formula	symmetry	case	functional	remark	result
C6 Mo1 N2 Ti6 V1	Pm	-	PET-OMAD-S (machine-learned potential)	-	isotropic shear modulus μ (Hill approximation) 170.1 GPa; modulus of elasticity (Hill average) 420.4 GPa; maximum phonon frequency at Γ (simulation cell) 740.2 cm-1; mixing energy relative to Ti3MoC3N and Ti3VC3N in the R3m structure -1.554 meV atom⁻¹; Hill-averaged Poisson ratio 0.236; aggregate compressional wave velocity VP 9.230 km s⁻¹
F6 Hg1 Ni1	R-3	-	r²SCAN	-	lattice parameter a 4.986 Å; unit cell dimension c 13.97 Å
Al3 Co3 Nb1 Ta1	P4mm	-	HISS	-	DOS within ~0.4 eV of EF 0.353 states/eV per atom; spin polarization near EF 11.49 %; largest single-site spin moment (m_max) 2.185 μB
As1 Ca2 Cu2 P1(11-20) surface	P-6m2	film 6.1 angstroms in thickness	HSE06	-	computed direct band gap 1.128 eV
Sc2 Y3	-	(001) slab, t_film ≈ 8 Å, surface ∥ parent {11-21}_hex, La replacing the outermost Sc	r²SCAN	-	vacuum work function 2.69 eV
Au1 Pt2 Sn4	R-3m	-	r2SCAN+rVV10+SOC	doubtful: it includes the strain energy of another functional's geometry	heat of formation -0.41 eV per atom
V1 W2	I4/mmm	-	BEEF-vdW	-	DOS within ~0.4 eV of EF 0.559 states/eV per atom
ordered Hf0.75Zr0.25Fe(1 1 0) surface	P4/mmm	film 8.8 angstroms in thickness	GGA-PBEsol	-	spin polarization near EF -47.11 %; largest single-site spin moment (m_max) 1.039 μB
ordered In0.875Ga0.125Te	C2	neutral Te vacancy (site 4 of 4), supercell of 32 atoms	GGA-PBEsol	-	avg. 1NN radial relaxation around the defect (+ outward, − inward) -0.457 Å; greatest distance moved by any host atom 0.517 Å
YB6	Pm-3m	P substituting for B, 1 in 48	r2SCAN+D3(BJ)-ATM+SOC	-	DOS within ~0.4 eV of EF 0.130 states/eV per atom
Ag10 Al1 Au2 Sn3	Pmm2	dopants on mutually distant sites	r²SCAN	-	shortest Au···Au pair distance d_min 6.600 Å
NpI3	Cmcm	sheet, 3 layers	r2SCAN+D3(BJ)	-	IP 5.50 eV